We ran v2-sregTM on ScAg3As2O8 (C2/m) (+1.6% biaxial strain in the (100) plane) (remark: doubtful) and found that its directionally averaged hole effective mass (harmonic mean) is 3.770 m_0. We ran DFT (PBEsol) on BaFe$_{2}$O$_{6}$Sr (P4/mmm) and found that its formation enthalpy is -2.07 eV atom⁻¹. When CuIn5 (Cmmm) is calculated with DFT (PBEsol), the formation enthalpy is 0.12 eV atom⁻¹. We ran DFT (PBEsol) on Cd7ZnSeTe7 (R3m) (-1% biaxial strain in the (0001) plane) and found that its calculated smallest direct gap is 0.339 eV.